Computed values

Within DFT-HSE06, interstitial O near the interface of amorphous HfO2 on amorphous InGaZnO4 (0.7 Å into the amorphous InGaZnO4 from interface 2, bonded to 1 Hf + 1 In + 1 O at charge +1, bonded to 2 Hf + 1 In at charge -2, Fermi level at the VBM of amorphous InGaZnO4, against O2 molecules) (remark: one site in one model; not checked against measurements) is found to have a formation energy (charge +1) of -1.36 eV, a formation energy (charge 0) of 0.25 eV and a formation energy (charge -1) of 3.19 eV.
wurtzite GaN with 12.5% Mg and 12.5% Ge on the cation sublattice (zero external stress, single Ga36Mg6Ge6N48 SQS cell, concerted ferroelectric switching via layered hexagonal geometry) was studied in DFT-PBEsol (remark: the same calculation in r2SCAN+rVV10 missed its lab check; real films switch at far lower fields), where its intrinsic coercive field from the path's steepest slope (forward) equals 38.3 MV/cm and its intrinsic coercive field from the path's steepest slope (backward) equals 38.1 MV/cm.
aq. HO2⁻ oxidation of Si(OH)2F-GeH3 (Si-Ge bond, cluster model for SiGe) (multistep oxidation in 1 M etchant with 3 extra explicit solvent waters) was studied in r²SCAN-D4/SMD//B3LYP-D4 (remark: this method missed its lab check; the vibrations don't confirm a saddle; ωB97M-V's barriers for Ge and SiGe are far above those from measured etch rates), where its Gibbs energy barrier at 25 °C (largest rise from the reactants or any minimum reached first) equals 29.8 kJ/mol and its log10 of the Eyring rate per bond in s⁻¹ (25 °C, 1 mol/L of etchant) equals 7.6.
Within harmonic transition-state theory on r²SCAN+rVV10//rev-vdW-DF2, the reaction Rh(EtCp)(chd)* → Rh(EtCp)* + chd* on Rh(211) precovered with 7.9 NH per nm² (1.78 nm² cell, chd: 1,3-cyclohexadiene) (remark: the same calculation in rev-vdW-DF2 missed its lab check on clean surfaces' barriers; the slab's lower magnetic state isn't used; may be too fast, as any rise to the separated fragments isn't counted) is found to have a log10 of the forward rate constant in s⁻¹ (200 °C) of 4.9, a log10 of the forward rate constant in s⁻¹ (300 °C) of 6.0 and a log10 of the forward rate constant in s⁻¹ (400 °C) of 6.8.
An O atom (neighbours Ga at 1.83 Å (which has 4 O), Ga at 1.86 Å (4 O), Zn at 1.89 Å (4 O)) in amorphous Ga-Zn oxide (Ga:Zn = 2:1) (defect-free, quenched sample 5, 1 eV broadening, energy scale calibrated to ZnO's measured peak) was studied in r²SCAN with half a core hole (remark: not checked against measurements; a learned potential made the glass), where its peak cross-section of the O K-edge absorption (1st of 2 peaks) equals 1.47 Mb and its peak cross-section of the O K-edge absorption (2nd of 2 peaks) equals 0.55 Mb.
A surface Al atom (bonded to 3 N, and to Cl of the adsorbate; 1.7 Å below the adsorbate-free surface's top heavy atom; one of 3 alike) beside intact adsorbed SiCl4 on F/AlN(0001) at θ = 0.75 F per surface Al (1.00 nm⁻² coverage) was studied in r²SCAN ΔSCF on r²SCAN+rVV10 geometries (remark: its lab check passed, but had no case like this; the slab has an unscreened polarization field; at best metastable, as a reacted form is lower; a bond of the surface opens), where its final-state (screening) part of the Al 2p3/2 shift (relative to the substrate's own line) equals 0.08 eV.
Within r²SCAN on HSE06 geometries, Bi on Si's site in β-Si3N4 [P63/m] (charge -2, spin 1/2, about Cs symmetry, nucleus: Si with 4 N at 1.67 to 1.78 Å, 3.46 Å from the atom with the most spin, mean of 2 alike) is found to have a net spin on the atom (in its Voronoi cell) of 0.006 electrons.
A Cd interstitial (Cd_{i}) in Ti2AlN [P6_3/mmc] was studied in PBEsol on r²SCAN geometries (remark: not checked against measurements; it pushes an atom of Al off its site), where its solution energy (against bulk Cd) equals 3.03 eV.